DFT results

formula & symmetry & system & theory & result & experiment \\
\hline
La3Ni10H17 & #162 & - & r2SCAN & density 6.44 g/cm³; energy above competing phases 53 meV/atom; cohesive energy 3.62 eV/atom; states at Fermi level 0.25 per eV per atom & - \\
cubic double perovskite Sr2CrOsO6 & - & - & r2SCAN & density 7.18 g/cm³; energy above competing phases -76 meV/atom; cohesive energy 5.65 eV/atom & - \\
SrAuGe & #187 & non-spin-polarized & r2SCAN & density 7.86 g/cm³; cohesive energy 3.78 eV/atom; states at Fermi level 0.48 per eV per atom & - \\
bismuth(V) fluoride & #87 & - & r2SCAN+D4 & density 5.81 g/cm³; energy above competing phases -118 meV/atom & density = 5.4 g/cm³ (tetragonal) \\
BaNi2GeP & #62 & - & r2SCAN+rVV10 & density 6.16 g/cm³; energy above competing phases 7 meV/atom; cohesive energy 4.66 eV/atom; states at Fermi level 0.37 per eV per atom & - \\
Co3Se4O10Cl2 & #12 & - & r2SCAN+U & density 4.21 g/cm³; energy above competing phases -8 meV/atom & - \\
Cu2S & Fm-3m & - & PBE & density 6.09 g/cm³; energy above competing phases 106 meV/atom; cohesive energy 3.41 eV/atom; states at Fermi level 0.02 per eV per atom & density = 5.6 g/cm³ (β, cubic CaF2 type); Cu2S (phase not stated): cohesive energy = 3.55 eV per atom (heats of formation) \\
FeSiS3 & R3c & - & r2SCAN & density 4.02 g/cm³; energy above competing phases 224 meV/atom; cohesive energy 4.09 eV/atom & - \\